First-principles data

Q: What does HSE06 give for monoclinic Al₃BN₂P₂ (No. 8) (remark: without LO-TO splitting)?
A: The top zone-centre optical mode is 782 cm⁻¹.

Q: What does r²SCAN+SOC give for LaRhAs (I41md) (-2.25% biaxial strain in the (001) plane, other dimensions held)?
A: The calculated band-gap energy is 0.00 eV.